{"compound": "HfTi3C3Si", "space_group": "R3m", "system": "+1% uniaxial strain along [0001]", "method": "PBEsol+DMFT", "calculated bandgap [eV]": 0.00}
{"compound": "triclinic C₇H₅N₃S₆", "space_group": "P1̄", "method": "HSE06+D3", "calculated Eg^dir [eV]": 1.291, "directional harmonic mean hole mass ⟨1/mh*⟩⁻¹ [m_0]": 1.629}
{"compound": "LuTaO4", "space_group": "Cmc21", "system": "+3% uniaxial strain along [001], other dimensions held", "method": "r2SCAN", "directional harmonic mean hole mass ⟨1/mh*⟩⁻¹ [m_0]": 2.083, "E_strained − E_unstrained [meV/atom]": 8.305, "axial stress under uniaxial loading (tensile positive) [GPa]": 6.936}
{"compound": "monoclinic WCo₄Ir₄", "space_group": "Cm", "method": "HSE06", "calculated bandgap [eV]": 0.00}
{"compound": "tetragonal TaZrTi₂O₈", "space_group": "P422", "method": "r2SCAN", "N(E) within ~0.4 eV of EF [states/eV per atom]": 0.253, "spin polarisation in the vicinity of the Fermi level [%]": 88.88, "maximum local spin moment [μ_B]": 0.445}
{"compound": "WRu3", "space_group": "Imm2", "method": "SCAN", "N(E) within ~0.2 eV of EF [states/eV per atom]": 0.771, "Fermi velocity averaged over the Fermi surface [10⁵ m/s]": 4.982}
{"compound": "trigonal Mg₄Zn₂S₃Te₃", "space_group": "P3m1", "method": "PET-OMat-S+D3(BJ) (machine-learned potential)", "bulk modulus B0 [GPa]": 51}
{"compound": "rhombohedral TiBi₂RuO₆", "space_group": "R3", "method": "HSE06", "calculated bandgap [eV]": 1.98}
{"compound": "tetragonal CrPd₂Ni", "space_group": "I4̄m2", "method": "SevenNet-l3i5 (machine-learned potential)", "heat of formation [eV/atom]": -0.05}
{"compound": "tetragonal W₂MnPd₉", "space_group": "P4/mmm", "method": "HSE06", "N(E) within ~0.4 eV of EF [states/eV per atom]": 0.355, "spin polarisation in the vicinity of the Fermi level [%]": 69.77, "maximum local spin moment [μ_B]": 4.542}
{"compound": "orthorhombic LiIrSn₂", "space_group": "Cmcm", "method": "r2SCAN", "volume per atom [Å3/atom]": 20.1}
{"compound": "Pd5Ag2As", "space_group": "I4/mmm", "system": "-1.5% biaxial strain in the (110) plane", "method": "MACE-MPA-0 (machine-learned potential)", "remark": "doubtful: it relaxed to a cell whose proportions differ from the given one's by over 8%", "volume per atom [Å3/atom]": 15.9}
{"compound": "tetragonal CsK₂OCl", "space_group": "P4/mbm", "method": "r2SCAN", "calculated bandgap [eV]": 1.14}
{"compound": "trigonal Y₂Pt₄PbGa", "space_group": "P3̄1m", "method": "SevenNet-l3i5 (machine-learned potential)", "vt (polycrystal) [km s⁻¹]": 1.602, "elastic-constant Debye temperature TD [K]": 196.9}
{"compound": "C4H6Cl10Sn4", "space_group": "P-1", "method": "PET-MAD-S 1.6+D3(BJ) (machine-learned potential)", "remark": "without LO-TO splitting", "ω_max(Γ) [cm⁻¹]": 3115}
{"compound": "W2Si3C5", "space_group": "Imm2", "system": "+1.5% uniaxial strain along [010]", "method": "PBEsol", "N(E) within ~0.2 eV of EF [states/eV per atom]": 0.401, "E_strained − E_unstrained [meV/atom]": 1.757, "axial stress under uniaxial loading (tensile positive) [GPa]": 3.837}
{"compound": "monoclinic Ag₂ZnSi₂", "space_group": "C2/m", "method": "HSE06", "calculated bandgap [eV]": 0.00}
{"compound": "orthorhombic Cr₄FeCoAl₆", "space_group": "Amm2", "method": "PET-OMat-S (machine-learned potential)", "remark": "not the ground state", "min. optical phonon freq. at Γ (imag. as negative) [cm⁻¹]": 102.9}
{"compound": "tetragonal CsRbCd₂Bi₂", "space_group": "P4mm", "system": "in the unit cell of CsRbMg₂Bi₂", "method": "PBEsol", "bulk modulus B0 [GPa]": 18}
{"compound": "BaCoO2", "space_group": "Cmme", "system": "-0.75% biaxial strain in the (010) plane", "method": "rigid-ion Morse (force field)", "E_strained − E_unstrained [meV/atom]": 1.149, "average in-plane stress (tensile positive) [GPa]": -1.648}
{"compound": "Mn6CN2", "space_group": "P-31m", "system": "at 10 GPa", "method": "r2SCAN", "N(E) within ~0.2 eV of EF [states/eV per atom]": 0.488, "spin polarisation in the vicinity of the Fermi level [%]": 4.51, "maximum local spin moment [μ_B]": 2.371}
{"compound": "tetragonal MnOF", "space_group": "P4₁2₁2", "method": "PBEsol+DMFT", "remark": "not the ground state", "largest long-lived d-shell local moment in the paramagnetic state [μ_B]": 3.933, "largest instantaneous d-shell magnetic moment [μ_B]": 4.004}
{"compound": "orthorhombic TiNiPt₂AlGa", "space_group": "Pmm2", "system": "Pmm2-type order, 50% pairs of dissimilar atoms", "method": "r2SCAN", "heat of formation [eV/atom]": -0.71}
{"compound": "tetragonal Ti₂MnRu₃", "space_group": "P4/mmm", "method": "PET-OMat-S (machine-learned potential)", "bulk modulus B0 [GPa]": 192}